{"formula": "an N dangling bond (backed by two Si) near the interface of Si3N4 on the polar faces of GaN", "case": "2.4 Å into the amorphous Si3N4 from interface 2, the N face, (000-1), of GaN against Si3N4, total charge +1, reaction: N-H + H on an anion → bare N + H2", "xc": "HISS", "remark": "one path at one site in one model; not checked against measurements", "relative IS energy (reference: neutral dangling bond alone + H2 gas + hole at E_v of GaN) [eV]": -4.03, "saddle-point energy referenced to the lone neutral dangling bond, a free H2 molecule and a hole at the GaN VBM [eV]": -0.62}